| Crystal | Space group | System | Functional | Remark | Result | experimental value |
|---|---|---|---|---|---|---|
| SrCaSnO$_4$ | Pmc2$_1$ | - | vdW-DF3-opt1 | - | atomic volume 14 Å³/atom | - |
| AgAu | P4/nmm | at the lattice parameters of AgIn | r2SCAN-L | - | density of states within about 0.2 eV of the Fermi energy 0.293 states/eV per atom | - |
| ThSe$_2$Cl$_2$ | C2/m | - | HSE06+D3(BJ) | - | atomic volume 28 Å³/atom | - |
| InGeTe$_2$ | R$\bar{3}$m | +1% axial strain in the [1$\bar{1}$00] direction | LDA | - | density of states within about 0.2 eV of the Fermi energy 0.409 states/eV per atom; average electron speed at the Fermi level 7.688 10⁵ m/s; E$_{strained}$ − E$_{unstrained}$ 0.443 meV per atom; axial stress under uniaxial loading (tensile positive) 0.519 GPa | - |
| TiSi | Cmcm | - | r2SCAN+rVV10+SOC | - | atomic volume 15 Å³/atom | - |
| Al$_2$Se$_2$Te | I4$_1$md | under 4 GPa pressure | r2SCAN | - | atomic volume 26 Å³/atom | - |
| Fe$_3$CoPt$_2$ | P4/mmm | - | r2SCAN | - | lowest zone-center optical phonon frequency (negative if imaginary) 66.69 cm^-1 | - |
| MgCd2Zn3Te6 | Cm | - | MACE-MPA-0+D3(BJ) (machine-learned potential) | - | atomic volume 31 Å³/atom | - |
| GeZr$_2$O$_6$ | Cm | at the lattice parameters of HfZr$_2$O$_6$ | CAM-B3LYP | - | computed VBM–CBM gap 7.2 eV | - |
| CdBeZn$_2$S$_4$ | R3m | at the lattice parameters of MgBeZn$_2$S$_4$ | r2SCAN+SOC | - | computed VBM–CBM gap 2.4 eV | - |
| RbKO2 | C2/c | +0.75% uniaxial strain along [001] | PBEsol | - | atomic volume 20 Å³/atom | - |
| Y$_3$AuAg$_2$ | P$\bar{3}$m1 | - | HSE06 | - | atomic volume 24 Å³/atom | - |
| TiN | P6$_3$/mmc | from an initial WZ structure | LDA | doubtful: it includes the strain energy of another functional's geometry | total energy with respect to the NaCl-type structure 160.6 meV per atom | - |
| Al4N2PAs | P3m1 | - | r2SCAN-L | - | formation energy per atom -0.7 eV/atom | - |
| half-Heusler TiIrAs | F$\bar{4}$3m | - | PBEsol | - | compression modulus 187 GPa | - |
| BaSrZnO$_2$Br$_2$ | Cm | - | PBEsol | - | one-third of the trace of the high-frequency dielectric tensor 3.899; n$_{avg}$ (long-wavelength limit, mean over directions) 1.974 | - |
| InGaI$_6$ | C2 | - | rVV10 | - | lowest zone-center optical phonon frequency (negative if imaginary) 37.69 cm^-1 | - |
| Lu2S3 | Fddd | - | PBEsol | - | mass density 6.380 g/cm3; ⟨d$_{NN}$⟩ 2.641 Å; lattice constant a 7.649 Å; unit-cell parameter b 10.69 Å; c-axis length 22.72 Å; mean bond length between the Lu site and its 6 nearest neighbours 2.655 Å | Lu2S3 (corundum, R-3c): density 6.26 g/cm³ |
| SrPb$_3$Se$_4$ | Cmmm | - | PBEsol | - | formation energy per atom -0.9 eV/atom | - |
| Pt3Cd2 | C2/m | - | r2SCAN | - | atomic volume 17 Å³/atom | - |
| Pb$_2$Zn$_2$S$_3$Te | Pm | - | PBEsol | - | CBM effective mass 0.41 m_e | - |
| TiCuAl$_4$ | P3m1 | - | PBEsol | - | compression modulus 97 GPa | - |
| VSi$_2$I$_6$ | C2/m | - | r2SCAN+rVV10 | - | mean bond length between the Si site and its 6 nearest neighbours 2.940 Å | - |
| Al5PAsSb3 | Imm2 | at 2 GPa | MS0 | - | atomic volume 26 Å³/atom | - |